Relaxed structures from a DFT study of Cu on Zn's site at the threading mixed (a+c) dislocation in ZnO (P63mc)

They can include metastable forms and reference structures, such as a clean host or a free molecule. Learned potentials proposed many of the starting structures, and made any amorphous part.

The host after the guest has left (336 O and 336 Zn atoms), relaxed in r2SCAN:
672
Lattice="19.4025 -19.5811 2.2742 19.1206 19.5811 -3.3933 0 0 10.4225" pbc="T T T"
O 21.896 9.305 -1.958
O 17.097 12.11 -2.015
O 23.552 12.131 -1.987
O 15.598 14.996 -1.968
O 20.343 12.111 -1.929
Zn 28.357 7.494 -1.757
O 18.888 14.922 -1.828
O 22.129 14.933 -1.819
Zn 13.813 10.292 -1.663
Zn 26.728 10.257 -1.605
O 17.663 17.726 -1.619
O 20.87 17.72 -1.609
Zn 15.409 7.357 -1.513
Zn 15.455 13.08 -1.47
Zn 26.886 4.742 -1.352
Zn 25.156 7.489 -1.417
Zn 17.018 10.217 -1.427
Zn 23.513 10.266 -1.384
Zn 25.18 13.065 -1.401
Zn 18.691 7.422 -1.309
Zn 21.949 7.462 -1.276
Zn 20.275 10.234 -1.328
Zn 18.707 13.023 -1.304
Zn 21.955 13.047 -1.283
Zn 17.24 15.828 -1.195
Zn 20.514 4.669 -1.1
Zn 23.735 4.687 -1.138
Zn 20.508 15.83 -1.131
Zn 35.729 0.896 -0.982
Zn 28.893 2.081 -1.017
Zn 32.506 1.26 -0.941
Zn 25.745 1.925 -0.899
Zn 19.271 18.622 -0.897
Zn 19.357 1.906 -0.817
Zn 22.555 1.906 -0.826
O 32.958 4.837 -0.662
Zn 21.329 -0.888 -0.482
Zn 24.521 -0.882 -0.51
Zn 27.693 -0.831 -0.541
O 8.45 1.943 -0.515
O 11.653 1.887 -0.531
Zn 34.599 3.751 -0.43
O 7.216 4.707 -0.286
Zn 26.622 -3.662 -0.172
Zn 13.011 0.561 -0.215
O 31.714 -4.404 -0.137
O 10.55 4.625 -0.124
O 9.027 7.476 -0.081
Zn 3.641 0.92 0.027
Zn 6.843 0.935 0.011
Zn 10.026 0.88 0
O 29.839 4.81 0.035
Zn 29.97 -3.388 0.098
O 10.695 10.311 0.062
Zn 28.409 -6.385 0.158
Zn 17.037 -3.742 0.155
Zn 5.581 3.736 0.245
O 12.306 7.384 0.171
O 28.252 7.552 0.21
Zn 8.831 3.717 0.308
O 13.872 10.297 0.334
Zn 31.585 4.174 0.412
O 13.956 4.405 0.355
Zn 7.361 6.543 0.438
O 26.656 10.306 0.363
Zn 31.617 -6.314 0.466
Zn 12.124 3.575 0.517
O 15.472 7.36 0.486
O 15.507 13.112 0.521
O 12.343 -4.73 0.645
O 33.873 -1.734 0.647
O 26.853 4.712 0.615
Zn 10.593 6.47 0.606
Zn 29.925 6.673 0.638
O 25.117 7.491 0.551
O 17.056 10.233 0.561
O 23.48 10.29 0.59
O 25.119 13.123 0.573
Zn 15.585 -6.577 0.695
O 18.719 7.408 0.678
O 21.948 7.45 0.701
O 20.279 10.248 0.652
O 18.72 13.06 0.679
O 21.93 13.088 0.695
O 10.741 -7.49 0.81
O 17.25 4.551 0.779
O 23.745 4.649 0.837
Zn 12.232 9.279 0.797
Zn 28.327 9.403 0.828
O 17.262 15.889 0.796
Zn 33.32 -3.632 0.854
O 30.766 -1.363 0.94
O 20.534 4.625 0.886
Zn 13.824 6.327 0.939
O 20.488 15.888 0.853
Zn 14.009 -9.35 0.953
Zn 14.048 -3.936 1.05
O 35.736 0.998 1.003
O 32.492 1.248 1.05
O 29.022 1.964 0.966
Zn 13.805 12.188 0.961
O 25.815 1.857 1.086
Zn 26.77 6.604 1.096
Zn 15.401 9.264 1.073
Zn 25.119 9.359 1.136
O 19.228 18.69 1.083
O 7.589 -7.464 1.193
Zn 12.422 -6.591 1.23
O 9.295 -4.686 1.217
O 16.17 1.721 1.187
O 19.382 1.832 1.17
O 22.596 1.85 1.158
Zn 28.485 3.844 1.171
Zn 17.066 12.106 1.205
Zn 15.557 14.951 1.236
Zn 17.075 6.473 1.257
Zn 23.577 6.543 1.33
Zn 18.654 9.301 1.252
Zn 21.905 9.331 1.277
Zn 20.331 12.109 1.301
Zn 23.56 12.138 1.252
Zn 10.816 -9.341 1.412
O 27.764 -0.923 1.446
Zn 35.497 -0.934 1.398
Zn 15.581 3.627 1.36
Zn 20.344 6.527 1.379
Zn 18.866 14.893 1.393
Zn 22.113 14.914 1.413
O 6.195 -4.631 1.473
O 11.329 -1.948 1.52
O 21.355 -0.958 1.502
O 24.566 -0.948 1.471
Zn 25.364 3.74 1.484
O 34.505 3.838 1.527
O 14.928 -1.371 1.561
O 18.13 -1.019 1.564
Zn 32.44 -0.723 1.556
Zn 18.9 3.727 1.559
Zn 22.16 3.738 1.585
Zn 17.628 17.665 1.606
Zn 20.841 17.682 1.619
Zn 9.248 -6.571 1.71
O 8.163 -1.82 1.659
O 12.968 0.589 1.74
Zn 10.945 -3.836 1.77
O 23.362 -3.745 1.788
O 26.625 -3.747 1.826
O 4.958 -1.829 1.75
Zn 27.479 1.001 1.783
Zn 30.776 1.818 1.846
Zn 34.184 1.916 1.799
O 20.143 -3.754 1.869
Zn 17.827 0.908 1.931
Zn 21.004 0.949 1.902
Zn 24.226 0.957 1.864
O 20.128 -14.89 2.042
O 23.348 -14.882 1.961
O 21.907 -6.541 2.042
O 25.148 -6.532 2.019
O 3.663 0.965 2.009
O 6.871 0.987 1.991
O 10.044 0.955 1.973
O 21.896 -12.113 2.121
O 25.142 -12.098 2.087
O 23.568 -9.322 2.109
O 26.827 -9.311 2.147
O 28.41 -6.519 2.145
O 16.972 -3.877 2.116
O 29.939 -3.783 2.111
Zn 7.818 -3.71 2.091
Zn 14.853 0.637 2.11
O 20.342 -9.338 2.22
O 18.7 -6.583 2.236
Zn 4.621 -3.717 2.23
Zn 22.977 -1.846 2.215
Zn 26.186 -1.839 2.192
Zn 29.384 -1.825 2.202
O 31.382 3.746 2.243
O 5.603 3.784 2.23
Zn 19.832 -18.692 2.341
O 16.976 -14.831 2.259
O 18.692 -12.091 2.299
Zn 19.776 -1.853 2.279
Zn 13.051 -1.455 2.342
Zn 9.824 -0.97 2.347
O 8.872 3.783 2.298
Zn 16.591 -1.967 2.378
Zn 6.581 -0.917 2.429
O 7.382 6.582 2.421
Zn 21.761 -15.879 2.548
O 17.126 -9.316 2.496
O 31.69 -6.36 2.469
Zn 21.778 -4.639 2.534
Zn 24.994 -4.622 2.506
Zn 3.357 -0.933 2.476
O 12.206 3.677 2.521
O 15.508 -12.047 2.635
Zn 28.251 -4.604 2.631
Zn 33.095 4.65 2.624
O 10.635 6.506 2.594
O 29.857 6.55 2.603
Zn 18.579 -15.906 2.675
Zn 23.532 -13.056 2.684
Zn 25.197 -10.237 2.741
Zn 23.541 -7.438 2.686
Zn 26.77 -7.421 2.727
O 15.493 -6.538 2.66
Zn 18.64 -4.684 2.716
Zn 11.729 1.743 2.688
Zn 2.061 1.855 2.733
Zn 5.273 1.886 2.705
Zn 8.486 1.877 2.716
Zn 20.324 -13.077 2.785
Zn 21.983 -10.263 2.783
Zn 28.438 -10.226 2.84
Zn 20.356 -7.466 2.805
O 12.273 9.284 2.794
O 28.261 9.331 2.794
O 13.923 -9.298 2.919
Zn 30.031 -7.359 2.92
O 13.848 -3.664 2.901
O 33.402 -3.578 2.866
Zn 7.232 4.679 2.939
O 13.878 6.325 2.943
Zn 17.158 -13.041 3.041
Zn 18.786 -10.253 2.976
Zn 31.591 -4.433 3.044
O 13.858 12.189 2.963
O 12.315 -12.038 3.131
Zn 17.174 -7.454 3.102
O 28.38 3.712 3.142
Zn 10.53 4.584 3.087
O 26.704 6.524 3.066
Zn 9.003 7.475 3.138
O 15.442 9.246 3.069
O 25.081 9.319 3.107
O 12.333 -6.501 3.198
Zn 15.51 -4.648 3.206
O 17.11 6.433 3.247
O 18.673 9.281 3.236
O 17.098 12.111 3.197
O 23.552 12.132 3.225
O 15.597 15.001 3.241
Zn 15.608 -10.218 3.33
Zn 30.045 4.741 3.314
O 23.54 6.486 3.304
O 21.896 9.304 3.254
Zn 10.651 10.33 3.274
O 20.343 12.111 3.282
O 10.731 -9.273 3.38
O 35.449 -0.856 3.377
O 15.645 3.548 3.367
O 20.341 6.481 3.359
Zn 12.239 7.378 3.379
O 18.887 14.924 3.382
O 22.128 14.934 3.392
Zn 14.023 -12.928 3.499
O 32.391 -0.613 3.515
O 18.907 3.66 3.549
O 25.295 3.659 3.458
Zn 13.841 4.405 3.536
Zn 28.358 7.5 3.46
Zn 14.009 -7.454 3.566
O 22.126 3.666 3.567
Zn 13.815 10.287 3.552
Zn 26.728 10.259 3.607
O 17.646 17.73 3.591
O 20.863 17.721 3.602
O 9.162 -6.496 3.679
O 10.805 -3.7 3.734
O 30.604 1.352 3.734
Zn 15.41 7.355 3.699
Zn 15.457 13.081 3.741
Zn 12.411 -10.194 3.782
O 24.142 0.868 3.846
O 27.356 0.916 3.767
O 34.203 2.075 3.775
Zn 25.156 7.489 3.794
Zn 17.019 10.217 3.784
Zn 23.513 10.266 3.827
Zn 25.179 13.066 3.811
Zn 12.514 -4.667 3.896
Zn 33.804 -1.869 3.853
O 17.783 0.834 3.908
O 20.951 0.869 3.882
Zn 26.891 4.743 3.855
Zn 18.692 7.422 3.903
Zn 21.95 7.461 3.935
Zn 20.276 10.234 3.883
Zn 18.709 13.024 3.907
Zn 21.956 13.047 3.929
Zn 17.21 4.606 3.989
Zn 17.241 15.828 4.02
Zn 10.84 -7.438 4.057
O 7.73 -3.629 4.064
O 14.773 0.582 4.07
Zn 20.515 4.668 4.111
Zn 23.738 4.685 4.072
Zn 20.508 15.83 4.081
O 4.567 -3.652 4.207
O 22.918 -1.92 4.195
O 26.115 -1.923 4.172
O 29.291 -1.881 4.166
Zn 35.733 0.899 4.23
Zn 28.873 2.092 4.196
O 19.844 -18.634 4.324
O 19.719 -1.931 4.258
O 12.963 -1.32 4.306
O 9.732 -0.877 4.334
Zn 32.546 1.236 4.26
Zn 25.745 1.918 4.309
Zn 19.262 18.622 4.313
Zn 7.628 -7.444 4.439
O 16.589 -2.097 4.355
O 6.509 -0.841 4.41
Zn 30.635 -0.541 4.432
Zn 16.152 1.857 4.397
Zn 19.357 1.905 4.393
Zn 22.557 1.902 4.384
O 21.765 -15.83 4.529
Zn 9.327 -4.711 4.464
O 21.713 -4.688 4.51
O 24.962 -4.664 4.491
O 3.303 -0.868 4.456
O 28.27 -4.609 4.634
O 32.89 4.742 4.567
O 18.557 -15.839 4.651
O 23.532 -13.019 4.663
O 25.202 -10.216 4.723
O 23.516 -7.448 4.664
O 26.79 -7.415 4.716
O 18.539 -4.751 4.684
Zn 6.19 -4.648 4.713
Zn 21.329 -0.889 4.729
Zn 24.525 -0.891 4.699
Zn 27.672 -0.831 4.659
O 2.015 1.914 4.712
O 5.23 1.943 4.684
O 8.449 1.945 4.696
O 11.651 1.889 4.681
O 20.296 -13.039 4.759
O 21.955 -10.247 4.757
O 28.467 -10.21 4.831
O 20.291 -7.484 4.775
Zn 11.248 -2.068 4.761
Zn 14.894 -1.295 4.79
Zn 18.11 -0.91 4.787
Zn 34.586 3.726 4.794
O 18.724 -10.252 4.946
O 30.08 -7.356 4.925
Zn 8.124 -1.87 4.889
O 7.215 4.711 4.926
O 17.089 -13.016 5.008
Zn 23.339 -3.683 5.019
Zn 4.928 -1.864 4.981
Zn 13.009 0.561 4.995
Zn 18.262 -17.742 5.092
O 17.074 -7.503 5.069
O 31.711 -4.418 5.073
Zn 20.143 -3.676 5.103
Zn 26.58 -3.662 5.06
O 10.549 4.628 5.088
O 9.027 7.483 5.131
Zn 23.387 -14.912 5.195
Zn 25.136 -6.48 5.247
O 15.348 -4.763 5.161
Zn 29.873 -3.592 5.213
Zn 3.642 0.921 5.239
Zn 6.843 0.937 5.223
Zn 10.025 0.882 5.211
Zn 20.189 -14.932 5.281
Zn 25.152 -12.096 5.32
O 15.511 -10.266 5.296
Zn 23.579 -9.295 5.344
Zn 21.916 -6.49 5.279
O 29.904 4.752 5.271
O 10.694 10.326 5.271
Zn 21.933 -12.118 5.359
Zn 26.815 -9.277 5.379
Zn 28.377 -6.435 5.391
Zn 17.034 -3.742 5.368
O 12.304 7.39 5.382
O 28.275 7.529 5.425
Zn 17.058 -14.911 5.5
O 13.895 -13.046 5.459
Zn 18.753 -12.117 5.543
Zn 20.378 -9.318 5.462
O 13.898 -7.511 5.53
Zn 18.737 -6.533 5.483
Zn 5.58 3.738 5.457
Zn 8.83 3.719 5.519
O 13.867 10.308 5.547
O 13.955 4.407 5.567
Zn 7.362 6.547 5.65
O 26.664 10.298 5.576
O 12.321 -10.258 5.747
Zn 17.187 -9.337 5.744
Zn 31.62 -6.333 5.68
Zn 12.123 3.576 5.728
Zn 31.588 3.914 5.686
O 15.47 7.364 5.698
O 15.504 13.118 5.73
O 26.86 4.714 5.822
Zn 10.592 6.474 5.817
Zn 29.948 6.623 5.849
O 25.121 7.491 5.762
O 17.054 10.236 5.773
O 23.482 10.289 5.801
O 25.122 13.119 5.785
Zn 15.585 -12.123 5.894
Zn 15.582 -6.573 5.907
O 12.347 -4.725 5.858
O 33.826 -1.722 5.851
O 18.718 7.409 5.889
O 21.948 7.451 5.912
O 20.278 10.248 5.863
O 18.719 13.06 5.89
O 21.93 13.087 5.906
O 10.744 -7.488 6.022
O 17.248 4.551 5.991
O 23.744 4.653 6.047
Zn 12.229 9.286 6.009
Zn 28.335 9.385 6.036
O 17.263 15.889 6.009
Zn 33.324 -3.647 6.072
O 20.532 4.626 6.096
O 20.489 15.886 6.064
Zn 14.009 -9.348 6.167
O 35.731 1.01 6.217
O 32.543 1.397 6.216
O 28.957 1.976 6.161
Zn 13.822 6.33 6.151
Zn 13.796 12.204 6.172
Zn 14.049 -3.918 6.265
O 25.786 1.866 6.291
Zn 26.775 6.604 6.306
Zn 15.397 9.269 6.284
Zn 25.121 9.359 6.348
O 19.235 18.69 6.291
Zn 12.425 -12.099 6.371
O 7.589 -7.463 6.405
Zn 12.424 -6.587 6.442
O 9.294 -4.686 6.428
O 30.615 -0.552 6.38
O 16.168 1.72 6.399
O 19.378 1.832 6.38
O 22.585 1.851 6.367
Zn 28.49 3.847 6.391
Zn 17.062 12.109 6.416
Zn 17.074 6.475 6.468
Zn 23.578 6.546 6.54
Zn 18.652 9.302 6.463
Zn 21.905 9.332 6.488
Zn 20.33 12.109 6.512
Zn 23.561 12.137 6.463
Zn 15.556 14.955 6.454
Zn 10.82 -9.338 6.626
O 27.684 -0.896 6.618
Zn 35.484 -0.926 6.602
Zn 15.58 3.627 6.571
Zn 20.344 6.528 6.589
Zn 18.866 14.892 6.606
Zn 22.114 14.913 6.625
O 6.195 -4.63 6.685
O 11.327 -1.947 6.731
O 21.348 -0.959 6.713
O 24.553 -0.949 6.68
Zn 32.499 -0.638 6.75
Zn 25.365 3.749 6.695
O 34.522 3.873 6.749
O 14.922 -1.38 6.769
O 18.125 -1.021 6.776
Zn 18.898 3.728 6.769
Zn 22.16 3.74 6.796
Zn 17.636 17.665 6.819
Zn 20.844 17.681 6.83
Zn 9.249 -6.57 6.922
O 8.161 -1.82 6.87
Zn 10.945 -3.835 6.98
O 23.366 -3.748 7.004
O 4.955 -1.829 6.962
O 12.967 0.589 6.951
Zn 27.439 1.015 7.006
Zn 30.67 1.461 7.004
O 18.215 -17.67 7.07
O 20.143 -3.758 7.082
O 26.642 -3.732 7.053
Zn 17.825 0.906 7.143
Zn 20.998 0.948 7.114
Zn 24.21 0.956 7.075
Zn 34.206 1.958 7.052
O 23.347 -14.879 7.173
O 25.154 -6.527 7.228
O 29.98 -3.65 7.209
O 3.662 0.965 7.221
O 6.87 0.987 7.202
O 10.044 0.956 7.184
O 20.123 -14.89 7.254
O 21.893 -12.112 7.333
O 25.144 -12.089 7.301
O 23.569 -9.319 7.321
O 21.908 -6.543 7.254
O 16.971 -3.882 7.329
Zn 7.818 -3.709 7.303
Zn 29.366 -1.726 7.29
Zn 14.852 0.633 7.319
O 20.338 -9.342 7.432
O 26.834 -9.287 7.364
O 18.696 -6.591 7.449
O 28.427 -6.45 7.377
Zn 4.621 -3.716 7.441
Zn 22.97 -1.849 7.428
Zn 26.171 -1.832 7.431
O 5.604 3.784 7.442
O 16.954 -14.843 7.467
O 18.68 -12.099 7.51
Zn 19.771 -1.856 7.491
O 31.393 3.684 7.549
O 8.872 3.784 7.509
Zn 19.835 -18.692 7.554
Zn 16.587 -1.971 7.591
Zn 13.046 -1.449 7.554
Zn 9.822 -0.969 7.558
Zn 6.579 -0.916 7.64
O 7.384 6.584 7.632
O 17.113 -9.333 7.711
O 31.681 -6.325 7.682
Zn 21.78 -4.641 7.746
Zn 25.008 -4.618 7.719
Zn 3.353 -0.933 7.686
O 12.206 3.677 7.732
Zn 21.758 -15.876 7.759
Zn 33.061 4.669 7.81
O 10.634 6.507 7.805
O 29.855 6.542 7.816
Zn 18.571 -15.904 7.884
Zn 23.533 -13.052 7.895
O 15.477 -12.085 7.857
Zn 23.547 -7.434 7.898
Zn 26.789 -7.389 7.941
O 15.491 -6.547 7.871
Zn 18.639 -4.69 7.928
Zn 28.32 -4.512 7.873
Zn 11.728 1.744 7.899
Zn 2.062 1.856 7.945
Zn 5.272 1.887 7.916
Zn 8.485 1.878 7.927
Zn 20.32 -13.076 7.995
Zn 21.984 -10.262 7.994
Zn 25.205 -10.225 7.953
Zn 20.356 -7.469 8.016
O 12.273 9.285 8.004
O 28.259 9.327 8.004
Zn 28.44 -10.219 8.053
O 13.918 -9.308 8.132
Zn 30.032 -7.347 8.135
O 13.851 -3.668 8.121
O 33.406 -3.567 8.075
Zn 18.781 -10.26 8.187
Zn 7.232 4.681 8.15
O 13.878 6.325 8.154
O 13.856 12.194 8.171
Zn 17.147 -13.053 8.252
O 12.312 -12.052 8.335
Zn 17.169 -7.468 8.312
Zn 31.583 -4.398 8.261
Zn 10.53 4.585 8.298
O 26.7 6.521 8.276
Zn 9.004 7.48 8.349
O 15.441 9.247 8.279
O 25.08 9.319 8.318
O 12.333 -6.506 8.41
Zn 15.509 -4.658 8.418
O 28.36 3.694 8.363
O 18.673 9.281 8.447
Zn 15.593 -10.248 8.539
Zn 30.033 4.711 8.488
O 17.11 6.433 8.457
O 23.538 6.488 8.515
Zn 10.653 10.337 8.488
O 10.735 -9.281 8.592
O 35.469 -0.853 8.575
O 15.645 3.547 8.578
O 20.34 6.482 8.57
Zn 12.239 7.38 8.59
Zn 13.984 -13.009 8.696
O 32.455 -0.588 8.697
O 25.289 3.662 8.67
Zn 13.84 4.405 8.747
Zn 14.007 -7.464 8.778
O 18.906 3.66 8.76
O 22.124 3.668 8.778
O 9.164 -6.5 8.89
O 10.805 -3.701 8.945
Zn 12.41 -10.215 8.996
O 27.353 0.925 8.996
O 30.589 1.281 8.971
O 34.186 2.082 9.03
Zn 12.511 -4.671 9.105
Zn 33.828 -1.862 9.083
O 17.784 0.834 9.12
O 20.951 0.87 9.094
O 24.141 0.874 9.059
O 29.215 -1.854 9.231
Zn 17.209 4.606 9.199
Zn 10.84 -7.446 9.268
O 7.731 -3.631 9.275
O 14.774 0.579 9.279
O 4.569 -3.654 9.419
O 22.918 -1.919 9.407
O 26.113 -1.909 9.409
O 19.844 -18.634 9.536
O 19.72 -1.93 9.469
O 12.963 -1.32 9.518
O 9.733 -0.879 9.545
Zn 7.631 -7.451 9.649
O 16.59 -2.097 9.567
O 6.51 -0.843 9.621
Zn 30.664 -0.628 9.577
Zn 16.152 1.856 9.608
O 21.768 -15.829 9.739
Zn 9.328 -4.714 9.675
O 21.723 -4.684 9.721
O 24.985 -4.657 9.702
O 3.306 -0.869 9.666
O 18.561 -15.835 9.859
O 23.536 -13.016 9.873
O 25.211 -10.206 9.934
O 23.526 -7.442 9.875
O 26.812 -7.389 9.927
Zn 6.191 -4.651 9.924
O 18.544 -4.749 9.894
O 28.363 -4.539 9.868
O 2.014 1.912 9.924
O 5.23 1.941 9.896
O 20.302 -13.036 9.969
O 21.961 -10.243 9.968
O 28.471 -10.206 10.042
O 20.298 -7.48 9.985
Zn 11.249 -2.07 9.973
Zn 14.894 -1.297 10.004
Zn 18.111 -0.909 9.998
O 30.091 -7.355 10.133
Zn 8.125 -1.872 10.1
O 17.1 -13.001 10.217
O 18.731 -10.245 10.155
Zn 23.355 -3.682 10.225
Zn 4.929 -1.865 10.192
Zn 18.264 -17.738 10.303
O 17.08 -7.5 10.278
Zn 20.15 -3.676 10.312
Zn 23.389 -14.909 10.405
O 15.354 -4.768 10.372
Zn 20.194 -14.929 10.491
Zn 25.156 -12.088 10.528
O 15.515 -10.257 10.504
Zn 21.923 -6.487 10.489
Zn 25.148 -6.474 10.46
Zn 21.938 -12.114 10.57
Zn 23.585 -9.29 10.554
Zn 26.825 -9.257 10.584
Zn 17.075 -14.892 10.717
O 13.895 -13.027 10.66
Zn 20.385 -9.314 10.673
O 13.899 -7.511 10.743
Zn 18.742 -6.531 10.692
Zn 18.763 -12.108 10.754
O 12.32 -10.261 10.962
Zn 17.192 -9.335 10.951
Zn 15.584 -12.118 11.091
Zn 12.42 -12.104 11.585
O 18.21 -17.668 12.28
